1. Ti3MoCo2Si2Ge (space group Pm): SevenNet-0 (machine-learned potential) shear modulus (Hill average) 40.01 GPa, Young's modulus (Hill average) 110.8 GPa, highest zone-centre vibration of the computed cell 412.0 cm⁻¹, Poisson's ratio (Hill average) 0.385, longitudinal speed of sound in a polycrystal 5.764 km/s, transverse speed of sound in a polycrystal 2.496 km/s
2. Nb6Ni7 (space group R-3m), (10-11) surface, 12.4 Å film: HSE06 hybrid DFT (remark: doubtful: it includes the strain energy of another functional's geometry) surface energy 2.65 J/m2
3. Pt4NiCuAl9 (space group P1), neutral vacancy on the Pt sublattice (site 4 of 4), relative to the pure elements, supercell of 45 atoms: HSE06 hybrid DFT (remark: doubtful: it includes the strain energy of another functional's geometry) formation energy 3.67 eV
4. InAlAsSb (space group R3m), neutral vacancy on the Al sublattice, relative to the pure elements, supercell of 28 atoms: MACE-MPA-0 (machine-learned potential) formation energy 1.51 eV